Simulation summary

orthorhombic FeBrCl2 (Imma, #74)
functional: r2SCAN+U+rVV10
energy above hull (E_hull): 67 meV atom⁻¹
theoretical density: 3.30 g/cm³

NaYNiWO6 (P21)
functional: r2SCAN+U
electron density-of-states effective mass: 12 m₀
effective DOS Nc (T = 300 K): 1.1e+21 cm⁻³
spacing of the two lowest conduction bands in the spin channel of the CBM: 0.00 eV
hole effective mass mh*: 5.8 m₀
hole density-of-states effective mass: 5.9 m₀
effective DOS Nv (T = 300 K): 3.6e+20 cm⁻³